DFT (PBEsol) run on CaRh₂Ge₂ (#139), with the lattice vectors of CaRh₂Si₂ finished: ⟨dNN⟩ = 2.535 angstrom, average of the 5 shortest interatomic distances from the Ge site = 2.401 angstrom
DFT (PBEsol) run on TiCu (#123), with the lattice vectors of TiAl finished: ⟨dNN⟩ = 2.794 angstrom, average of the 12 shortest interatomic distances from the Cu site = 2.815 angstrom
r2SCAN meta-GGA run on Ge₃Si (#156), biaxially strained by -4.5% in the (0001) plane, cell otherwise fixed finished: ⟨dNN⟩ = 2.343 angstrom, minimum first-shell distance around Ge = 2.330 angstrom, maximum first-shell bond length around germanium = 2.419 angstrom
DFT (PBEsol) run on B1 MgO, biaxially strained by +2% in the (111) plane, cell otherwise fixed finished: ⟨dNN⟩ = 2.133 angstrom, minimum first-shell distance around O = 2.133 angstrom, maximum first-shell bond length around oxygen = 2.133 angstrom
DFT (PBEsol) run on Ga₃AlP₄ (#215), with the lattice vectors of Ga₃AlAs₄ finished: ⟨dNN⟩ = 2.453 angstrom, average of the 4 shortest interatomic distances from the P site = 2.454 angstrom
DFT (PBEsol) run on HfNbC₂ (#164), with the lattice vectors of TaNbC₂ finished: ⟨dNN⟩ = 2.253 angstrom, average of the 6 shortest interatomic distances from the Hf site = 2.291 angstrom
DFT (PBEsol) run on VWSi₄ (#65), with the lattice vectors of TaWSi₄ finished: ⟨dNN⟩ = 2.618 angstrom, average of the 10 shortest interatomic distances from the V site = 2.638 angstrom
r2SCAN meta-GGA run on Sr₃Al₂Si₂ (#71), with the lattice vectors of Ba₃Al₂Si₂ finished: ⟨dNN⟩ = 2.972 angstrom, Sr-site bond distance averaged over the first neighbor shell = 3.563 angstrom
DFT (PBEsol) run on Cd4SeTe3 (P-4m2), on the lattice of Hg4SeTe3 finished: ⟨dNN⟩ = 2.767 angstrom, average of the 4 shortest interatomic distances from the Cd site = 2.784 angstrom
DFT (PBEsol) run on RbLuS₂ (#166), with the lattice vectors of RbLaS₂ finished: ⟨dNN⟩ = 2.969 angstrom, average of the 6 shortest interatomic distances from the Lu site = 2.807 angstrom
DFT (PBEsol) run on ScCuS₂ (#156), uniaxial strain ∥ [0001]: +1.6%, transverse dimensions constant finished: ⟨dNN⟩ = 2.339 angstrom, minimum first-shell distance around S = 2.265 angstrom, maximum first-shell bond length around sulfur = 2.536 angstrom
r2SCAN meta-GGA run on NbC2 (P6/mmm), on the lattice of NbB2 finished: ⟨dNN⟩ = 2.008 angstrom, average of the 3 shortest interatomic distances from the C site = 1.791 angstrom
DFT (PBEsol) run on CdAl₂O₄ (#227), with the lattice vectors of ZnAl₂O₄ finished: ⟨dNN⟩ = 1.901 angstrom, average of the 4 shortest interatomic distances from the Cd site = 2.027 angstrom
DFT (PBEsol) run on LiBr (#225), with the lattice vectors of LiCl finished: ⟨dNN⟩ = 2.530 angstrom, average of the 6 shortest interatomic distances from the Br site = 2.530 angstrom
DFT (PBEsol) run on InAl₂P₂As (#156), with the lattice vectors of InGa₂P₂As finished: ⟨dNN⟩ = 2.413 angstrom, average of the 4 shortest interatomic distances from the Al site = 2.427 angstrom
r2SCAN meta-GGA run on Cu₃Sn (#225), with the lattice vectors of Cu₃Al finished: ⟨dNN⟩ = 2.504 angstrom, average of the 8 shortest interatomic distances from the Sn site = 2.504 angstrom
DFT (PBEsol) run on RhO2 (P42/mnm), on the lattice of IrO2 finished: ⟨dNN⟩ = 1.952 angstrom, average of the 6 shortest interatomic distances from the Rh site = 1.976 angstrom
DFT (PBEsol) run on AlB2-type ScB₂, under +1.5% shear between [11-20] and [0001] finished: ⟨dNN⟩ = 2.034 angstrom, minimum first-shell distance around B = 1.805 angstrom, maximum first-shell bond length around boron = 1.805 angstrom
r2SCAN meta-GGA run on TaVC2 (P3m1), on the lattice of TaSiC2 finished: ⟨dNN⟩ = 1.976 angstrom, average of the 4 shortest interatomic distances from the V site = 1.956 angstrom
DFT (PBEsol) run on NbB₂ (#191), with the lattice vectors of MoB₂ finished: ⟨dNN⟩ = 1.959 angstrom, average of the 12 shortest interatomic distances from the Nb site = 2.391 angstrom
DFT (PBEsol) run on PtCoO2 (R-3m), +4.5% biaxial strain in the (0001) plane, other dimensions held finished: ⟨dNN⟩ = 1.956 angstrom, minimum first-shell distance around Pt = 2.009 angstrom, maximum first-shell bond length around platinum = 2.009 angstrom
r2SCAN+D3(BJ) run on SiC (#65), under +2.25% shear between [010] and [100] finished: ⟨dNN⟩ = 1.620 angstrom, minimum first-shell distance around C = 1.370 angstrom, maximum first-shell bond length around carbon = 1.370 angstrom
DFT (PBEsol) run on Hf2ZrC3 (P-3m1), on the lattice of Hf2TiC3 finished: ⟨dNN⟩ = 2.251 angstrom, average of the 6 shortest interatomic distances from the Zr site = 2.269 angstrom
DFT (PBEsol) run on Ca₃BN₃ (#123), biaxially strained by -3.6% in the (001) plane, cell otherwise fixed finished: ⟨dNN⟩ = 1.877 angstrom, minimum first-shell distance around N = 1.346 angstrom, maximum first-shell bond length around nitrogen = 2.399 angstrom
DFT (PBEsol) run on Nb2BAs (P63/mmc), on the lattice of Nb2CAs finished: ⟨dNN⟩ = 2.340 angstrom, average of the 6 shortest interatomic distances from the B site = 2.252 angstrom
DFT (PBEsol) run on GaAlN2 (P3m1), +2.4% biaxial strain in the (0001) plane, other dimensions held finished: ⟨dNN⟩ = 1.937 angstrom, minimum first-shell distance around Ga = 1.969 angstrom, maximum first-shell bond length around gallium = 1.982 angstrom
DFT (PBEsol) run on YTe (P-6m2), on the lattice of ZrTe finished: ⟨dNN⟩ = 2.894 angstrom, average of the 6 shortest interatomic distances from the Y site = 2.894 angstrom
DFT (PBEsol) run on VCoSn (#216), with the lattice vectors of NbCoSn finished: ⟨dNN⟩ = 2.551 angstrom, average of the 4 shortest interatomic distances from the V site = 2.551 angstrom
DFT (PBEsol) run on CdZn₃S₄ (#8), with the lattice vectors of CdZn₃Se₄ finished: ⟨dNN⟩ = 2.457 angstrom, average of the 4 shortest interatomic distances from the S site = 2.494 angstrom
DFT (PBEsol) run on RuCu (#187), with the lattice vectors of RuIr finished: ⟨dNN⟩ = 2.666 angstrom, average of the 12 shortest interatomic distances from the Cu site = 2.687 angstrom
DFT (PBEsol) run on RhRu (#156), with the lattice vectors of RhCu finished: ⟨dNN⟩ = 2.577 angstrom, average of the 12 shortest interatomic distances from the Ru site = 2.604 angstrom
DFT (PBEsol) run on LiGaAl (#194) (remark: doubtful) finished: ⟨dNN⟩ = 2.667 angstrom, cell length a = 4.382 angstrom, average of the 7 shortest interatomic distances from the Al site = 2.765 angstrom